Computed values

cubic Zn<sub>4</sub>TeS<sub>3</sub> in No. 215; hybrid DFT (HSE06) (remark: doubtful: it includes the strain energy of another functional's geometry); excess enthalpy over a mechanical mixture of F-43m ZnS and F-43m ZnTe: 51.84 meV per atom